Computed values

Sr6ZrO8 (Fm-3m, #225), uniaxial strain ∥ [111]: +1.5% by vdW-DF3-opt2 => ΔE vs. the undeformed cell 1.611 meV per atom, σ (uniaxial, tension positive) 2.100 GPa
ZnSe (P3m1, #156), (0001)-plane biaxial strain: +1% by r2SCAN => ΔE vs. the undeformed cell 1.882 meV per atom, average in-plane normal stress (+ tensile, − compressive) 1.305 GPa
ferroelectric LiNbO3, uniaxial strain ∥ [0001]: +2.4% by PET-OMat-S (machine-learned potential) => ΔE vs. the undeformed cell 3.357 meV per atom, σ (uniaxial, tension positive) 4.195 GPa
B2 MnPd (Pm-3m, #221), (001)-plane biaxial strain: -2.4% by r2SCAN (remark: not the ground state; doubtful) => ΔE vs. the undeformed cell -8.363 meV per atom
10H-SiC (P3m1, #156), +1% biaxial strain parallel to (10-10), zero out-of-plane strain by GFN1-xTB (tight binding) => ΔE vs. the undeformed cell 3.512 meV per atom, average in-plane normal stress (+ tensile, − compressive) 4.880 GPa
RbKLi2Se2 (P4mm, #99), (110)-plane biaxial strain: -1.5% by PBEsol+D3(BJ) => ΔE vs. the undeformed cell 2.559 meV per atom, average in-plane normal stress (+ tensile, − compressive) -1.196 GPa
monoclinic Cu2GeS3, (010)-plane biaxial strain: +0.5% by PET-OMat-S (machine-learned potential) => ΔE vs. the undeformed cell 0.386 meV per atom, average in-plane normal stress (+ tensile, − compressive) 0.662 GPa
GaAl2As2Sb (Imm2), +2.4% biaxial strain in the (010) plane by PBEsol => ΔE vs. the undeformed cell 11.50 meV per atom, average in-plane normal stress (+ tensile, − compressive) 3.069 GPa
SiGe (P-6m2), +3.6% shear strain between [0001] and [11-20] by PBEsol => ΔE vs. the undeformed cell 4.020 meV per atom, tangential stress 1.665 GPa
KNaBa2Br6 (R3, #146), (0001)-plane biaxial strain: -0.75% by r2SCAN => ΔE vs. the undeformed cell 0.297 meV per atom, average in-plane normal stress (+ tensile, − compressive) -0.160 GPa
Au2CuSn (R3m, #160), (10-10)-plane biaxial strain: -1.5% by r2SCAN (remark: doubtful) => ΔE vs. the undeformed cell 1.259 meV per atom
Tl2HSeBr (P21/m), +2.4% biaxial strain in the (001) plane, other dimensions held by r2SCAN+rVV10 => ΔE vs. the undeformed cell 3.811 meV per atom, average in-plane normal stress (+ tensile, − compressive) 0.881 GPa
GaAlP2 (P3m1, #156), uniaxial strain ∥ [11-20]: +1% by PBEsol => ΔE vs. the undeformed cell 0.803 meV per atom, σ (uniaxial, tension positive) 1.280 GPa
Na2InGaH4 (Amm2), +2.4% uniaxial strain along [001] by optB88-vdW => ΔE vs. the undeformed cell 0.846 meV per atom, σ (uniaxial, tension positive) 0.839 GPa
Sr2RuH6 (Fm-3m, #225), (001)-plane biaxial strain: +3% by LDA => ΔE vs. the undeformed cell 7.467 meV per atom, average in-plane normal stress (+ tensile, − compressive) 3.485 GPa
Ga5N2As2Sb (R3m, #160), +2% biaxial strain parallel to (0001), zero out-of-plane strain by r2SCAN => ΔE vs. the undeformed cell 8.571 meV per atom, average in-plane normal stress (+ tensile, − compressive) 3.460 GPa
Li2AgBiBr6 (R3, #146), (0001)-plane biaxial strain: +1% by MACE-MPA-0 (machine-learned potential) => ΔE vs. the undeformed cell 0.691 meV per atom, average in-plane normal stress (+ tensile, − compressive) 0.382 GPa
BaS3 (P-421m), +1% biaxial strain in the (001) plane by r2SCAN => ΔE vs. the undeformed cell 1.152 meV per atom, average in-plane normal stress (+ tensile, − compressive) 0.826 GPa
In3Al2P4Sb (Imm2, #44), +1.6% [100] uniaxial strain, lateral dimensions fixed by SevenNet-0 (machine-learned potential) => ΔE vs. the undeformed cell 1.936 meV per atom, σ (uniaxial, tension positive) 1.492 GPa
stannite Cu2CdSiTe4 (I-42m), -1% uniaxial strain along [100] by PBEsol => ΔE vs. the undeformed cell 0.346 meV per atom, σ (uniaxial, tension positive) -0.401 GPa
AlB4N5 (Imm2), +1% biaxial strain in the (001) plane by PBEsol => ΔE vs. the undeformed cell 2.604 meV per atom, average in-plane normal stress (+ tensile, − compressive) 6.459 GPa
AgCuCdSiSe4 (I-4, #82), uniaxial strain ∥ [110]: +2.4% by r2SCAN+D3(BJ) => ΔE vs. the undeformed cell 2.362 meV per atom, σ (uniaxial, tension positive) 1.354 GPa
Cd5SSe3Te (R3m, #160), uniaxial strain ∥ [11-20]: -1.2% by LDA => ΔE vs. the undeformed cell 0.455 meV per atom, σ (uniaxial, tension positive) -0.454 GPa
Pb2Cd2S3Te (Pm), +4.5% uniaxial strain along [010] by SevenNet-0 (machine-learned potential) => ΔE vs. the undeformed cell 3.811 meV per atom, σ (uniaxial, tension positive) 0.883 GPa
Cs2AuAs (Cmcm), +1.5% biaxial strain in the (001) plane by r2SCAN => ΔE vs. the undeformed cell 1.797 meV per atom, average in-plane normal stress (+ tensile, − compressive) 0.502 GPa
orthorhombic SiS2 (Ibam, #72), -2.25% [010] uniaxial strain, lateral dimensions fixed by PBEsol+D3(BJ) (remark: doubtful: it relaxed to a cell whose proportions differ from the given one's by over 8%) => ΔE vs. the undeformed cell 0.903 meV per atom, σ (uniaxial, tension positive) -0.448 GPa
ScAgCuIn (F-43m, #216), (001)-plane biaxial strain: -1% by PET-OMat-S (machine-learned potential) => ΔE vs. the undeformed cell 0.721 meV per atom, average in-plane normal stress (+ tensile, − compressive) -0.620 GPa
CdZnSeTe (Pmm2, #25), (001)-plane biaxial strain: +1% by PET-MAD-S 1.6 (machine-learned potential) => ΔE vs. the undeformed cell 0.952 meV per atom, average in-plane normal stress (+ tensile, − compressive) 0.519 GPa
Mo4STe7 (P3m1), -2% uniaxial strain along [0001] by LDA => ΔE vs. the undeformed cell 2.056 meV per atom, σ (uniaxial, tension positive) -1.306 GPa
Ge3Ga3Sb3SeS2 (P31m), -2% uniaxial strain along [11-20] by rVV10 => ΔE vs. the undeformed cell 2.159 meV per atom, σ (uniaxial, tension positive) -1.276 GPa
tetrataenite (NiFe), uniaxial strain ∥ [100]: -1.5% by MACE-MPA-0 (machine-learned potential) => ΔE vs. the undeformed cell 2.156 meV per atom, σ (uniaxial, tension positive) -4.128 GPa
Rb2CdF2I2 (I4/mmm), -0.5% biaxial strain in the (001) plane by rev-vdW-DF2 => ΔE vs. the undeformed cell 0.298 meV per atom, average in-plane normal stress (+ tensile, − compressive) -0.329 GPa